Computed values

Within r2SCAN meta-GGA, K2SiAs2 (Ibam, no. 72) is found to have a shear modulus of elasticity of 12 GPa and an E of 31 GPa.
Within r2SCAN meta-GGA, LuPtF7 (P2_1/c, no. 14) is found to have a V/N of 13.5 Å³ per atom.
Within r2SCAN meta-GGA, Y3IrGa3 (C2/m, no. 12) is found to have an imaginary part of the interband dielectric function averaged over 800–2500 nm of 31.6, an average C_abs/V of a small sphere in water (λ = 700–1350 nm) of 6.2 μm² per μm³ and an average C_abs/V of a small sphere in water (λ = 400–700 nm) of 18.0 μm² per μm³.
Within r2SCAN meta-GGA, ScHf2Sb (I-4, no. 82) is found to have a V/N of 22.7 Å³ per atom.
Cu2SiSeS2 (Imm2, no. 44) (temperature: 300, mass of: Se, mass: 127.6) was studied in Boltzmann equation in r²SCAN, with Se's mass set to 127.6, where its relative coherence contribution to the lattice thermal conductivity at room temperature (BTE, r2SCAN, one element's mass changed) equals 2.05 %, its four-phonon contribution to the total scattering rate of heat-carrying phonons at room temperature with one element's mass modified (BTE, r2SCAN) equals 14.5 %, its mean free path Λ_50 at which the normalized cumulative κ_lat reaches 0.5 (r²SCAN BTE, one element's mass modified, T = 300 K) equals 110.8 nm, its κ_L along a at room temperature (BTE, r2SCAN, one element's mass modified) equals 6.59 W m-1 K-1, its κ_l,b (300 K, BTE, r2SCAN, mass substitution on one element) equals 4.55 W m-1 K-1 and its κ_L along c at room temperature (r2SCAN BTE, mass of one atomic species changed) equals 4.02 W m-1 K-1.
LaV3O9 (P2_1/m, no. 11) was studied in HSE06 hybrid DFT, where its computed minimum direct band gap equals 4.22 eV and its computed E_g^SOC equals 4.20 eV.
willemite-type Zn2GeO4 (gap: G0W0) was studied in r²SCAN with the gap of G0W0 from r²SCAN, with independent particles, where its largest principal refractive index in the long-wavelength limit equals 1.72 and its E_0 (Wemple-DiDomenico model) equals 10.9 eV.
Within r²SCAN, harmonic, Cu4W5O17 (P-1, no. 2) is found to have a r2SCAN frequency of the lowest optical mode at Γ (negative values denote imaginary frequencies) of 49 cm⁻¹, a r2SCAN wavenumber of the highest optical mode at Γ excluding the non-analytical term of 930 cm⁻¹, a r2SCAN frequency of the softest cell-doubling mode (imaginary shown as negative) of 24 cm⁻¹, a r2SCAN imaginary soft-mode frequency (most negative value, 0 if none) of 0 cm⁻¹, an upper limit of the r2SCAN phonon spectrum of 936 cm⁻¹ and a mode-averaged phonon frequency ω_avg from the r2SCAN meta-GGA of 359 cm⁻¹.